DFT results

At the SevenNet-l3i5 (machine-learned potential) level, VNiGe (No. 189) shows a shear modulus (Hill average) of 49.23 GPa, a Young's modulus (Hill average) of 135.1 GPa, an energy relative to the Pnma structure of 12.79 meV/atom, a Poisson's ratio (Hill average) of 0.372, a longitudinal speed of sound in a polycrystal of 5.613 km/s and a transverse speed of sound in a polycrystal of 2.533 km/s.